First-principles data

- bismuth iron oxide BiFeO3 (P2/c, No. 13): DFT-r2SCAN density 6.40 g/cm³, energy above competing phases 34 meV/atom, cohesive energy 4.55 eV/atom; vs measured: BiFeO3 (R3c): density = 8.4 g/cm³
- perovskite-type RbNbO3 (Amm2): r2SCAN+rVV10 density 5.55 g/cm³, cohesive energy 5.99 eV/atom
- lithium iron niobium oxide LiFe2NbO6 (Fdd2, No. 43): r2SCAN+U density 4.70 g/cm³, energy above competing phases 108 meV/atom
- TmOI (P4/nmm): vdW-DF-cx density 7.71 g/cm³, energy above competing phases -132 meV/atom
- CuSmTeSe (P21/c, No. 14): DFT-PBE density 7.27 g/cm³
- rubidium cadmium antimonide RbCdSb (P63/mmc, No. 194): r2SCAN+rVV10 density 4.87 g/cm³, cohesive energy 2.15 eV/atom
- intermetallic SrHgSn (P63mc, No. 186): DFT-r2SCAN density 7.70 g/cm³, cohesive energy 2.48 eV/atom, states at Fermi level 0.08 per eV per atom
- rhodium oxide Rh2O3 (R-3c, No. 167): r2SCAN+U density 7.97 g/cm³; vs measured: density = 8.2 g/cm³ (hexagonal, 298 K)
- potassium silver neptunium sulfide KAgNpS3 (Cmcm, No. 63): DFT-r2SCAN density 5.28 g/cm³, cohesive energy 4.28 eV/atom
- K2SO4 (Fd-3m): DFT-r2SCAN density 2.78 g/cm³, energy above competing phases 169 meV/atom, cohesive energy 4.17 eV/atom; vs measured: K2SO4 (arcanite, Pnma): density = 2.66 g/cm³
- zirconium nitride Zr3N4 (I4/mmm, No. 139): DFT-PBE density 5.92 g/cm³, energy above competing phases 196 meV/atom, cohesive energy 7.01 eV/atom, states at Fermi level 0.22 per eV per atom; vs measured: Zr3N4 (cubic (c-Zr3N4), I-43d): density = 7.15 g/cm³
- CoMn(TeO3)2 (Pmc21): r2SCAN+U density 4.99 g/cm³